DFT (PBEsol) run on AgAu4InSn2 (Pmm2, #25) finished: E_form = -0.05 eV per atom
HSE06 hybrid DFT run on Pd12AuPb3 (P4/mmm, #123) (remark: doubtful: it includes the strain energy of another functional's geometry) finished: E_form = -0.38 eV per atom
PET-OMat-S (machine-learned potential) run on TaAu2 (Immm, #71) finished: E_form = -0.07 eV per atom
r2SCAN meta-GGA run on ScPtNiGa (P63mc) finished: E_form = -0.87 eV per atom
MS0 run on PbHg2S3 (P3m1, #156) finished: E_form = -0.18 eV per atom
SevenNet-0 (machine-learned potential) run on Ni12InSi3 (P4/mmm, #123) finished: E_form = -0.35 eV per atom
vdW-DF-C09 run on FePt6Hg (P4/mmm, #123) (remark: doubtful: it includes the strain energy of another functional's geometry) finished: E_form = -0.14 eV per atom
PBEsol+SOC run on TiZrN2 (P-6m2) (remark: doubtful: it includes the strain energy of another functional's geometry) finished: E_form = -1.79 eV per atom